First-principles data

## SnHfMoS6 (P3m1)
rev-vdW-DF2 results
enthalpy of formation: -0.93 eV per atom

## Cs2SrTe2O8 (R-3m)
SevenNet-l3i5 (machine-learned potential) results
lowest ω_opt(Γ) (< 0 if imaginary): -54.35 cm^-1